With r²SCAN+rVV10//rev-vdW-DF2, we obtain for Al(CH₃)₂* + RuCl₂(CO)₃* → Al(CH₃)₂Cl* + RuCl(CO)₃* on Ru(0001) (remark: this method puts whole depositions too far uphill) an energy of reaction with all species adsorbed separately of -0.65 eV.